Experimentally, bulk SiO2 (hexagonal, P3121) has a band gap of 8.9 eV (direct). According to HSE06@PBE, the (010) surface of SiO2 (space group Cc) (8.8 Å film) has a calculated bandgap energy of 3.57 eV.
At the PBE level, PtPdSi2 (space group P21/m, no. 11) shows an a of 5.628 Å, a b of 3.574 Å, a lattice constant c of 6.075 Å, a mass per unit volume of 9.721 g/cm³, a mean nearest-neighbour distance of 2.449 Å and a lattice parameter β (conventional cell) of 90.15 deg.